Calculated properties

| crystal | space group | system | method | remark | result |
|---|---|---|---|---|---|
| RhTa3 | Cmcm, No. 63 | - | HSE06 | - | density of states within about 0.2 eV of the Fermi level 0.458 states/eV per atom |
| AgAuCl4 | C2/m | +3% uniaxial strain along [001] | GW (G0W0 from PBE) | - | computed smallest direct gap 2.890 eV |
| Ir2MnTa | Pmmm, No. 47 | +1.5% (001) biaxial strain, out-of-plane dimension fixed | r2SCAN | not the ground state | density of states within about 0.4 eV of the Fermi level 0.612 states/eV per atom; spin polarisation near the Fermi level 5.07 %; largest spin moment on one atom 3.264 μB |
| Cr8N | P4_2/mnm, No. 136 | - | PBEsol | without LO-TO splitting | highest zone-center phonon frequency 747 cm⁻¹ |
| Hf3Pb | Cmcm, No. 63 | lattice fixed to that of Hf3Sn | r2SCAN | - | computed band gap 0.00 eV |
| BiK6Na6P3 | Cm, No. 8 | - | PET-MAD-S 1.6 (machine-learned potential) | - | shear modulus (Hill average) 11.44 GPa; Young's modulus (Hill average) 28.25 GPa; Poisson's ratio (Hill average) 0.235; longitudinal speed of sound in a polycrystal 3.811 km/s; transverse speed of sound in a polycrystal 2.243 km/s; elastic Debye temperature 236.1 K |
| CuGa2NiZn4 | P4/mmm, No. 123 | - | SevenNet-l3i5 (machine-learned potential) | - | volume 14.3 Å³ per atom |
| ordered Mg0.5Zn0.5SnP2O8 | C2/m, No. 12 | +3% (001) biaxial strain, out-of-plane dimension fixed | r2SCAN | - | hole mass (harmonic mean over directions) 2.330 m_e; energy relative to the unstrained cell 18.03 meV/atom; mean in-plane stress, positive in tension 8.432 GPa |